{"formula": "Ta6CAsN4", "sg": "Pm", "case": "+3% uniaxial strain along [100], other dimensions held", "xc": "revPBE", "mean density of states in a window of roughly ±0.4 eV centred on EF [states/eV per atom]": 0.214}
{"formula": "Ba2ZrMnO6", "sg": "P4/mmm", "xc": "DFT (PBE)", "crystal density [g/cm3]": 6.186, "mean NN distance [Å]": 2.165, "length of lattice vector a [Å]": 4.142, "c [Å]": 8.085, "average nearest-neighbor distance at the 6-coordinate Zr site [Å]": 2.098}
{"formula": "TaVO5", "sg": "Pm", "xc": "DFT (PBEsol)", "theoretical direct gap Eg,dir [eV]": 1.349}
{"formula": "beta-magnesium dichloride", "sg": "P3̄m1, No. 164", "xc": "GW (G0W0 from PBE)", "theoretical energy gap [eV]": 8.13, "experiment": "MgCl2 (R-3m): band gap = 9.2 eV"}